Formula & Symmetry & System & Functional & Remark & Result & experiment \\
\hline
Sn₃S₅Se & P3m1, #156 & P replacing S (site 1 of 5), site fraction 1/20 & LAK & doubtful: it includes the strain energy of another functional's geometry & ΔE_sub 2.62 eV & - \\
L12 FeNi₃ & Pm-3m, #221 & (111) surface, t_film = 8.1 Å & SevenNet-l3i5 (machine-learned potential) & - & surface energy σ 1.87 J/m2 & - \\
HgSb₄ & P2₁/c, #14 & (001) surface, t_film = 19.1 Å & SCAN & - & calculated E_gap 0.00 eV & - \\
Cs₃KBr₄ & Im-3m, #229 & - & PBE & - & incompressibility 13 GPa & - \\
TaCo3 & - & (0001) film, about 10 Å thick & PBEsol & - & E_vac − E_F 5.01 eV & - \\
Pb₃Se₂Te & C2/m, #12 & (010) surface, t_film = 6.7 Å & r²SCAN & - & E_vac − E_F 4.56 eV & - \\
MgZnO2 & Cmmm & neutral Mg vacancy, 32-atom cell & PBE & - & M_tot per cell 2 μB; largest on-site spin moment 0.301 μB & - \\
HfTi5N6 & C2/m & neutral H interstitial, 24-atom cell, from the pure elements & r²SCAN & doubtful: it includes the strain energy of another functional's geometry & formation energy 2.21 eV & - \\
D019 Ni₃Sn & - & Pb replacing Sn, site fraction 1/6 & PBEsol & - & density of states within about 0.4 eV of the Fermi energy 0.762 states/eV per atom & - \\
Si₂GeO₆ & C2, #5 & neutral Cu in an interstitial position, 54-atom supercell & PBE & - & calculated largest E_g near the Fermi energy 1.937 eV; calculated gap between the highest occupied and lowest unoccupied levels 0.000 eV & - \\
rutile (TiO₂) & - & neutral H in an interstitial position, 24-site supercell, μ_O at the O-rich limit & PBEsol & - & formation energy 0.15 eV & - \\
Si₂CGe & P-4m2, #115 & (100) surface, t_film = 8.7 Å & PBE & doubtful: it includes the strain energy of another functional's geometry & surface energy σ 0.71 J/m2 & - \\
SnSi2Ge3 & P3m1 & P substituting for Ge (next to 1 Ge and 3 Sn), 1 in 12 & r²SCAN & doubtful: it includes the strain energy of another functional's geometry & ΔE_sub 0.16 eV & - \\
CoPd & R-3m, #166 & (11-20) surface, t_film = 4.0 Å & PBE & - & surface energy σ 1.76 J/m2 & - \\
Ti₂WSi₆ & - & (100)-oriented film, ~8 Å slab cut parallel to the {001} planes of the tetragonal parent structure & PBEsol & - & density of states within about 0.2 eV of the Fermi energy 0.469 states/eV per atom & - \\
Al₄GeO₈ & C2/m, #12 & (001) surface, t_film = 22.8 Å & HSE06@PBE & - & electron affinity χ 3.90 eV & - \\
WO₃ & Pm-3m, #221 & neutral native W interstitial, 32-site supercell, μ_O at the O-rich limit & PBE & doubtful & formation energy 12.73 eV & - \\
B1 YN & - & (001) surface, t_film = 9.8 Å & LDA & doubtful: it includes the strain energy of another functional's geometry & surface energy σ 1.27 J/m2 & - \\
zinc blende InP & F-43m, #216 & (110) surface, t_film = 4.2 Å & LDA & doubtful: it includes the strain energy of another functional's geometry & surface energy σ 0.69 J/m2 & surface energy 0.86 J/m² ((110) face, fracture surface energy) \\
BaSr2Zr2SnO9 & Cmmm & - & rigid-ion Morse (force field) & - & volume per atom 14.2 Å^3/atom & - \\
HfPt₂Se₆ & C2/m, #12 & nanosheet, 2L & PBE+D3(BJ) & - & VBM depth below vacuum 5.21 eV & - \\
Ga3AsSb2 & P3m1 & Mg substituting for Ga (next to 1 As and 3 Sb), 1 in 12 & revPBE & doubtful: it includes the strain energy of another functional's geometry & ΔE_sub 0.41 eV & - \\
IrNiSi₂ & Pmm2, #25 & Sn replacing Si (site 4 of 6), 16.7% Sn substitution & PBE & - & unit-cell edge length a 2.959 Å; cell length b 3.585 Å; length of lattice vector c 15.51 Å; mean dopant-site bond length (CN = 6) 2.653 Å; ΔV_atom/V_atom 6.787 % & - \\
HFeSe₂ & Pnnm, #58 & - & vdW-DF-C09 & - & calculated E_gap 0.00 eV & - \\
MgBe₂As₂ & P-3m1, #164 & (11-20) surface, t_film = 7.5 Å & LDA & - & electron affinity χ 4.03 eV & - \\
GaScAl2O6 & P21/c & - & PBE & - & Ga–neighbour distance averaged over the 4 closest atoms 1.970 Å & - \\
2H-SnS₂ & - & nanosheet, 1 layer thick & PBE0@PBE & - & calculated E_gap 3.10 eV & SnS2 (P-3m1): band gap 2.27 eV (monolayer) \\
CdZnSSe & R3m, #160 & - & PBE & - & unit-cell edge length a 4.089 Å; length of lattice vector c 20.42 Å & - \\
Sc₃SbAs₂Se₃Te₆ & - & nanosheet & PET-MAD-S 1.6 (machine-learned potential) & doubtful: the cell and its end members may not have kept one structure & E_mix (reference: ScSbSeTe₂ and ScAsSeTe₂ sheets of the same type) -5.434 meV per atom & - \\
Na₂LiBi₃S₆ & C2/m, #12 & - & PBE & - & volume per atom 23.6 Å^3/atom & - \\
double perovskite Ba₂NiWO₆ & - & - & PBEsol & - & largest on-site spin moment 1.580 μB & ordered moment 2.3 μB (perovskite, for Ni, neutron diffraction) \\
I-AuBr & - & Cd replacing Au, 6.25% Cd substitution & HSE06 & - & calculated largest E_g near the Fermi energy 1.118 eV; calculated gap between the highest occupied and lowest unoccupied levels 0.496 eV; M_tot per cell 1 μB; largest on-site spin moment 0.190 μB & - \\